Task: estimate the PBEsol result for ordered Cd0.8Hg0.2Se0.4Te0.6 [No. 44] (biaxially strained by +1% in the (100) plane).
Answer: strain energy 1.197 meV/atom and ⟨σ_∥⟩ (tension positive) 0.685 GPa

Q: What does r2SCAN give for AlB2N3 [No. 36] (biaxially strained by -0.8% in the (010) plane)?
A: The strain energy is 1.884 meV/atom and the ⟨σ_∥⟩ (tension positive) is -4.737 GPa.

Task: estimate the CHGNet 0.3.0 (machine-learned potential) result for tetragonal dimolybdenum nitride (+2% axial strain in the [001] direction).
Answer: strain energy 0.748 meV/atom and uniaxial stress (+ tensile, − compressive) 0.531 GPa

Task: estimate the GFN1-xTB (tight binding) result for ordered W0.5Mo0.5Se2 [No. 51] (biaxially strained by +0.5% in the (001) plane).
Answer: strain energy 0.369 meV/atom and ⟨σ_∥⟩ (tension positive) 0.600 GPa

Q: What does PET-MAD-S 1.6 (machine-learned potential) give for Ga5P3As2 [R3m] (-2.25% biaxial strain in the (0001) plane, other dimensions held)?
A: The strain energy is 12.97 meV/atom and the ⟨σ_∥⟩ (tension positive) is -4.582 GPa.

Q: What does EAM (force field) give for 2H-silver (biaxially strained by +2.4% in the (10-10) plane, cell otherwise fixed)?
A: The strain energy is 12.83 meV/atom and the ⟨σ_∥⟩ (tension positive) is 4.767 GPa.

Q: What does PBE give for In3PAsBi [No. 6] (biaxially strained by +0.8% in the (001) plane)?
A: The strain energy is 1.052 meV/atom and the ⟨σ_∥⟩ (tension positive) is 0.679 GPa.

Task: estimate the PET-OMat-S (machine-learned potential) result for ordered AlAs0.5Sb0.5 [No. 21] (under uniaxial strain of -4.5% in the [100] direction, other dimensions fixed).
Answer: strain energy 15.29 meV/atom and uniaxial stress (+ tensile, − compressive) -4.126 GPa